According to optB88-vdW, BFCl2 (Cmcm) (pressure: 3 GPa) has a lowest Γ-point phonon frequency excluding acoustic modes (imaginary reported as negative) of 67.62 1/cm. According to SevenNet-l3i5 (machine-learned potential), PbGe (Imm2) (remark: without LO-TO splitting) has a highest Γ-point phonon frequency of 213 1/cm. According to TASK, Rb2Li2GeO4 (C2/m) (same cell size and shape as Rb2Li2PbO4) has a theoretical band gap Eg of 3.5 eV. At the DFT-LDA level, ordered W0.5Mo0.5Si (P-6m2) shows a mean atomic volume of 14 Å³ per atom.